formula  space group  case  theory  result  lab value
AlGaP2  No. 115  1/1 superlattice  GGA-PBEsol  ρ_calc 3.246 g/cc; ⟨d_NN⟩ 2.361 Å; lattice parameter along the a axis 3.859 Å; c-axis length 5.450 Å; average distance d_avg from Al to the 4 nearest atoms 2.363 Å; average distance d_avg from Ga to the 4 nearest atoms 2.361 Å  -
Li2NbO7SrTa  No. 107  1/1 superlattice  GGA-PBE  ρ_calc 5.561 g/cc; ⟨d_NN⟩ 2.044 Å; lattice parameter along the a axis 3.978 Å; c-axis length 18.39 Å; average distance d_avg from Ta to the 6 nearest atoms 1.997 Å; average distance d_avg from Nb to the 6 nearest atoms 2.000 Å  -
Cd2Hg2S3Se3Zn2  No. 7  2/2 superlattice  GGA-PBEsol  ρ_calc 6.103 g/cc; ⟨d_NN⟩ 2.465 Å; lattice parameter along the a axis 10.16 Å; b 8.221 Å; c-axis length 7.104 Å; β (conventional cell) 90.03 degrees  -
bcc Fe  Im-3m  -  GGA-PBEsol  ρ_calc 8.552 g/cc; ⟨d_NN⟩ 2.415 Å; lattice parameter along the a axis 2.789 Å; average distance d_avg from Fe to the 8 nearest atoms 2.415 Å  density 7.874 g/cm³ (at STP), a = 2.866 Å (α)
Mo4Nb2NiW  No. 123  1/1 superlattice  GGA-PBE  ρ_calc 10.63 g/cc; ⟨d_NN⟩ 2.737 Å; lattice parameter along the a axis 4.485 Å; c-axis length 6.305 Å; average distance d_avg from Ni to the 8 nearest atoms 2.749 Å; average distance d_avg from W to the 8 nearest atoms 2.733 Å  -
B6Fe4NiPt  No. 12  2/2 superlattice  GGA-PBE  ρ_calc 8.879 g/cc; ⟨d_NN⟩ 1.978 Å; lattice parameter along the a axis 7.374 Å; b 2.930 Å; c-axis length 18.76 Å; β (conventional cell) 90.03 degrees  -
HfZrNbNiSi4  Pm  1 + 1 superlattice  GGA-PBE  ρ_calc 7.025 g/cc; ⟨d_NN⟩ 2.483 Å; lattice parameter along the a axis 5.136 Å; b 3.767 Å; c-axis length 6.606 Å; β (conventional cell) 99.22 degrees  -
Mo2S4Se3TeW2  No. 6  2/2 superlattice  r2SCAN+D3(BJ)  ρ_calc 7.368 g/cc; ⟨d_NN⟩ 2.461 Å; lattice parameter along the a axis 5.632 Å; b 3.260 Å; c-axis length 25.83 Å; β (conventional cell) 90.39 degrees  -
AsPt6Sb  No. 107  1/1 superlattice  GGA-PBE  ρ_calc 16.90 g/cc; ⟨d_NN⟩ 2.716 Å; lattice parameter along the a axis 3.968 Å; c-axis length 17.07 Å; average distance d_avg from Sb to the 12 nearest atoms 2.883 Å; average distance d_avg from As to the 12 nearest atoms 2.909 Å  -
Cl8HfSn  No. 3  1/1 superlattice  r2SCAN+D3(BJ)  ρ_calc 3.595 g/cc; ⟨d_NN⟩ 2.377 Å; lattice parameter along the a axis 6.167 Å; b 7.288 Å; c-axis length 6.295 Å; β (conventional cell) 108.5 degrees  -
SrPd2AsP  I4mm  -  GGA-PBE  ρ_calc 7.045 g/cc; ⟨d_NN⟩ 2.622 Å; lattice parameter along the a axis 4.346 Å; c-axis length 10.14 Å; average distance d_avg from P to the 5 nearest atoms 2.465 Å  -
Co6NiPd  Pmm2  1 + 1 superlattice  GGA-PBEsol  ρ_calc 9.812 g/cc; ⟨d_NN⟩ 2.439 Å; lattice parameter along the a axis 2.516 Å; b 8.051 Å; c-axis length 4.334 Å; average distance d_avg from Pd to the 12 nearest atoms 2.527 Å  -
WN  P63/mmc  -  GGA-PBEsol  ρ_calc 16.39 g/cc; ⟨d_NN⟩ 2.162 Å; lattice parameter along the a axis 2.835 Å; c-axis length 11.51 Å; average distance d_avg from W to the 6 nearest atoms 2.180 Å  WN (phase not stated): density 15940 kg/m³
wurtzite mercury(II) sulfide  -  -  r²SCAN  ρ_calc 7.374 g/cc; ⟨d_NN⟩ 2.569 Å; lattice parameter along the a axis 4.201 Å; c-axis length 6.854 Å; average distance d_avg from Hg to the 4 nearest atoms 2.572 Å  HgS (cinnabar, P3121): density 8.09 g/cm³
TiWV2O8  P2  2 + 2 superlattice  r²SCAN  ρ_calc 6.075 g/cc; ⟨d_NN⟩ 1.904 Å; lattice parameter along the a axis 4.547 Å; b 11.08 Å; c-axis length 5.008 Å; β (conventional cell) 90.18 degrees  -
Y2Au2SnGe  P3m1  2 + 2 superlattice  r²SCAN  ρ_calc 9.503 g/cc; ⟨d_NN⟩ 2.813 Å; lattice parameter along the a axis 4.561 Å; c-axis length 14.80 Å; average distance d_avg from Ge to the 10 nearest atoms 3.022 Å; average distance d_avg from Sn to the 10 nearest atoms 3.084 Å  -
AlCoNbPt  No. 47  -  r²SCAN  ρ_calc 10.85 g/cc; ⟨d_NN⟩ 2.637 Å; lattice parameter along the a axis 3.708 Å; b 3.750 Å; c-axis length 4.117 Å; average distance d_avg from Nb to the 12 nearest atoms 2.730 Å  -
C8HfTiY2  No. 47  2/2 superlattice  GGA-PBEsol  ρ_calc 7.141 g/cc; ⟨d_NN⟩ 1.866 Å; lattice parameter along the a axis 3.518 Å; b 6.112 Å; c-axis length 10.82 Å; average distance d_avg from Hf to the 12 nearest atoms 2.359 Å  -
C4TaTiV2  No. 10  1/1 superlattice  GGA-PBE  ρ_calc 7.980 g/cc; ⟨d_NN⟩ 2.124 Å; lattice parameter along the a axis 5.245 Å; b 3.036 Å; c-axis length 5.251 Å; β (conventional cell) 109.5 degrees  -
AsMn2Sb  No. 164  2/2 superlattice  GGA-PBEsol  ρ_calc 7.633 g/cc; ⟨d_NN⟩ 2.539 Å; lattice parameter along the a axis 3.735 Å; c-axis length 11.04 Å; average distance d_avg from Sb to the 6 nearest atoms 2.617 Å; average distance d_avg from As to the 6 nearest atoms 2.507 Å  -
AlAs2Ga2InSb2  No. 6  3/3 superlattice  GGA-PBEsol  ρ_calc 5.203 g/cc; ⟨d_NN⟩ 2.521 Å; lattice parameter along the a axis 7.325 Å; b 4.250 Å; c-axis length 20.75 Å; β (conventional cell) 90.11 degrees  -
S4SeTe3Zr4  No. 8  -  GGA-PBEsol  ρ_calc 5.192 g/cc; ⟨d_NN⟩ 2.638 Å; lattice parameter along the a axis 12.65 Å; b 7.946 Å; c-axis length 7.456 Å; β (conventional cell) 125.5 degrees  -
Al2Na6Zn  No. 12  -  GGA-PBE  ρ_calc 1.692 g/cc; ⟨d_NN⟩ 2.956 Å; lattice parameter along the a axis 9.405 Å; b 5.424 Å; c-axis length 10.38 Å; β (conventional cell) 107.4 degrees  -
MgFeS2O8  Amm2  2 + 2 superlattice  GGA-PBE  ρ_calc 3.208 g/cc; ⟨d_NN⟩ 1.574 Å; lattice parameter along the a axis 13.32 Å; b 5.258 Å; c-axis length 8.053 Å; average distance d_avg from Fe to the 6 nearest atoms 2.164 Å  -
PdPtCd4Zn2  Pmm2  1 + 1 superlattice  GGA-PBE  ρ_calc 10.23 g/cc; ⟨d_NN⟩ 2.818 Å; lattice parameter along the a axis 3.047 Å; b 4.629 Å; c-axis length 10.15 Å; average distance d_avg from Pt to the 12 nearest atoms 2.931 Å  -
O6PbRuSnZr  No. 160  1/1 superlattice  GGA-PBE  ρ_calc 7.389 g/cc; ⟨d_NN⟩ 2.096 Å; lattice parameter along the a axis 5.756 Å; c-axis length 14.43 Å; average distance d_avg from Pb to the 3 nearest atoms 2.602 Å; average distance d_avg from Sn to the 3 nearest atoms 2.320 Å  -
CNTa2  No. 187  2/2 superlattice  GGA-PBE  ρ_calc 14.29 g/cc; ⟨d_NN⟩ 2.233 Å; lattice parameter along the a axis 3.004 Å; c-axis length 11.54 Å; average distance d_avg from N to the 6 nearest atoms 2.262 Å; average distance d_avg from C to the 6 nearest atoms 2.249 Å  -
Nb2Re  No. 69  -  r²SCAN  ρ_calc 12.31 g/cc; ⟨d_NN⟩ 2.721 Å; lattice parameter along the a axis 3.214 Å; b 4.596 Å; c-axis length 13.59 Å; average distance d_avg from Nb to the 8 nearest atoms 2.805 Å  -
C2Ru6ScZr  No. 123  2/2 superlattice  GGA-PBE  ρ_calc 9.352 g/cc; ⟨d_NN⟩ 2.199 Å; lattice parameter along the a axis 4.082 Å; c-axis length 16.34 Å; average distance d_avg from Zr to the 12 nearest atoms 2.879 Å; average distance d_avg from Sc to the 12 nearest atoms 2.895 Å  -
CHf2NTi2  No. 3  2/2 superlattice  GGA-PBEsol  ρ_calc 9.339 g/cc; ⟨d_NN⟩ 2.127 Å; lattice parameter along the a axis 5.478 Å; b 6.105 Å; c-axis length 5.490 Å; β (conventional cell) 112.0 degrees  -
CoPd2Ni2  R3m  -  GGA-PBEsol  ρ_calc 10.53 g/cc; ⟨d_NN⟩ 2.526 Å; lattice parameter along the a axis 2.612 Å; c-axis length 31.18 Å; average distance d_avg from Pd to the 12 nearest atoms 2.610 Å  -
GaIn3S2SeTe  No. 156  3/3 superlattice  r2SCAN+D3(BJ)  ρ_calc 5.036 g/cc; ⟨d_NN⟩ 2.589 Å; lattice parameter along the a axis 3.960 Å; c-axis length 49.89 Å; average distance d_avg from Se to the 3 nearest atoms 2.591 Å; average distance d_avg from Te to the 3 nearest atoms 2.678 Å  -